First-principles data

| formula | symmetry | system | experiment | theory | remark | result |
|---|---|---|---|---|---|---|
| monoclinic Ba1 La2 O6 Ti1 | C2/m | - | - | DFT-PBEsol | - | m_e* 1.33 m_e |
| Mg2Ir3Zn3 | Amm2 | - | - | vdW-DF2 | doubtful: this method may have relaxed the cell to another structure than the given one | average volume per atom 16.6 Å^3/atom |
| KCaSb | P4/nmm | - | - | DFT (r2SCAN) | - | theoretical band-gap energy 1.93 eV |
| orthorhombic As1 B1 Ga1 Sb1 | Pmm2 | at 1.5 GPa | - | DFT (r2SCAN) | - | distance from antimony to the furthest atom in its first coordination sphere 2.548 Å; volume strain ε_V -1.772 % |
| YRu2Ge2 | I4/mmm | - | - | DFT-PBEsol | without LO-TO splitting | maximum zone-center phonon frequency (no LO-TO splitting) 296 cm-1 |
| tetragonal Fe7 Mn1 N2 | I4/mmm | - | - | MACE-MPA-0 (machine-learned potential) | - | Debye temperature Θ_D from the average sound velocity 545.3 K |
| tetragonal Hf5 Hg1 | P4/mmm | - | - | DFT (LDA) | - | density of electronic states g(E) within roughly 0.2 eV on either side of the Fermi level 1.107 states/eV per atom |
| rhombohedral hafnium diselenide (HfSe2) | R-3m | at 0.5 GPa | - | rev-vdW-DF2 | - | lowest ω_opt(Γ) (< 0 if imaginary) 91.42 cm-1; Tr(κ_L)/3 at 300 K 7.415 W m⁻¹ K⁻¹; lattice contribution to the thermal conductivity normal to the c axis at 300 K 10.08 W m⁻¹ K⁻¹; lattice contribution to the c-axis thermal conductivity at 300 K 2.087 W m⁻¹ K⁻¹; average lattice thermal conductivity of the isotopically pure crystal at 300 K 7.480 W m⁻¹ K⁻¹ |
| BaHfIrAl | F-43m | - | - | DFT (r2SCAN) | without LO-TO splitting | maximum zone-center phonon frequency (no LO-TO splitting) 235 cm-1 |
| zircon-type gadolinium arsenate | - | - | - | hybrid DFT (HSE06) | - | lowest ω_opt(Γ) (< 0 if imaginary) 100.7 cm-1 |
| InSnIBr2 | C2/m | - | - | hybrid DFT (HSE06) | - | mass density 4.250 g cm⁻³; ⟨d_NN⟩ 2.961 Å; a-axis length 15.07 Å; cell length b 4.545 Å; lattice constant c 12.81 Å; conventional unit cell angle β 112.1 deg |
| tetragonal Au1 In5 | P4/mmm | - | - | PET-OMat-S (machine-learned potential) | without LO-TO splitting | maximum zone-center phonon frequency (no LO-TO splitting) 95 cm-1 |
| tetragonal Ag1 Si2 V1 | P4/mmm | - | - | DFT-PBEsol | - | product of resistivity and electron mean free path along the c direction 23.53 10⁻¹⁶ Ω m² |
| rhombohedral Ti2 W3 | R-3m | - | - | hybrid DFT (HSE06) | - | formation energy from the elements -0.01 eV atom⁻¹ |
| rhombohedral ordered In0.6Al0.4P0.4Sb0.6 | R3m | +3% uniaxial strain along [1-100] | - | DFT (r2SCAN) | - | energy difference ΔE with respect to the unstrained lattice 5.150 meV atom⁻¹; uniaxial normal stress (compression negative) 2.003 GPa |
| monoclinic Cd2 Hg1 S1 Te2 | Cm | - | - | DFT-PBEsol | - | average volume per atom 30.9 Å^3/atom |
| cubic Pt1 Si2 | Fm-3m | - | - | vdW-DF2 | - | formation energy from the elements -0.13 eV atom⁻¹ |
| trigonal C1 In1 Nb1 Ta1 | P-3m1 | - | - | rev-vdW-DF2 | - | density of electronic states g(E) within roughly 0.2 eV on either side of the Fermi level 0.435 states/eV per atom |
| cubic Al1 Ba2 Bi1 O6 | Fm-3m | - | - | hybrid DFT (HSE06) | - | m_e* 0.19 m_e |
| monoclinic Li1 Lu2 O6 Ta1 | P21/c | - | - | DFT-PBEsol | - | Debye temperature Θ_D from the average sound velocity 375.3 K |
| tetragonal dizirconium silicide (Zr2Si) | I4/mcm | - | - | DFT (r2SCAN) | - | density of electronic states g(E) within roughly 0.2 eV on either side of the Fermi level 0.442 states/eV per atom |
| ilmenite magnesium titanate | - | +3% biaxial strain in the (11-20) plane, other dimensions held | unstrained MgTiO3 (geikielite (hexagonal), R-3): refractive index 2.19 (mean index) | r²SCAN+D3(BJ)-ATM | - | average high-frequency dielectric constant 4.356; directionally averaged long-wavelength refractive index 2.087 |
| tetragonal Cu1 Hf1 Pd1 Pt1 | I-4m2 | - | - | PBEsol+DMFT | - | theoretical band-gap energy 0.00 eV |
| LiHfNO | P-6m2 | - | - | MACE-MPA-0 (machine-learned potential) | - | lowest ω_opt(Γ) (< 0 if imaginary) 214.2 cm-1 |